First-principles data

At the PBE0-D3(BJ) level, the gas-phase reaction Al(CH3CH(CH2)CH3)2Cp → Al(CH3CH(CH2)CH3)(CH3)Cp + CH3CHCH2 (remark: the same calculation in ωB97M-V missed its lab check on main-group barriers; a bond opens before this saddle, over an unknown barrier) shows a single-step activation enthalpy at 298 K of 173.8 kJ/mol and a S(TS) − S(reactants) at 298 K and 1 bar, single step of -17 J/(mol K).
According to CCSD(T)//ωB97X-D3(BJ), the gas-phase oxidative addition Pt(CH3)2(CO) + Si2H6 → Pt(SiH3)2(CH3)2(CO) (remark: the same calculation in ωB97M-V missed its lab check on activation energies; its basis overbinds saddles with such heavy atoms, so the barrier is probably too low) has an enthalpy barrier at 298 K with respect to the free reactants on the singlet potential energy surface of -49.4 kJ/mol.
At the r2SCAN-D4//PBE0-D3(BJ) level, the gas-phase reaction TeH(nPr) → Te + C3H8 (remark: not checked against measurements; the products need a change of spin) shows a single-step enthalpy barrier at 298 K of 153.2 kJ/mol.
According to PBE0-D3(BJ)//ωB97X-D3(BJ), the metathesis reaction GeCl4 + Si2H6 → GeHCl3 + SiH3SiH2Cl in the gas phase (remark: not checked against measurements) has an enthalpy barrier at 298 K with respect to the free reactants on the singlet potential energy surface of 155.2 kJ/mol.